- silanol-terminated SiO2(101) in the α-cristobalite structure, αOH = 4.9 OH/nm² (single silanols only), reaction O-Sn(NMe2)3* + OH → O-Sn(NMe2)2(OH)* + NMe2 (ligand's substitution by a radical; following O-H* + Sn(NMe2)4 → O-Sn(NMe2)3* + HNMe2; the grafted Sn is bonded to one O of the surface), in-plane supercell area 1.63 nm²: rev-vdW-DF2//r2SCAN+rVV10 (remark: not checked against measurements; an electron probably moves on adsorption; the surface has already gained unpaired spins) ΔE_ads before reaction (negative if bound) -2.17 eV
- silicon (100) surface in the 2×1 reconstruction with one chlorine atom at each end of every dimer, etch step (*Si)2(*SiCl)SiCl + H2O(g) → (*Si)2(*SiCl)Si(OH) + HCl(g) (H2O replacing Cl), A_cell = 1.18 nm²: r2SCAN+rVV10 (remark: not checked against measurements) energy of adsorption before reaction (negative = favourable) -0.39 eV, E(separated products) − E(separated reactants) 0.14 eV, ΔE (separated reactants → adsorbed products) 0.11 eV, desorption energy E_des of the volatile product 0.02 eV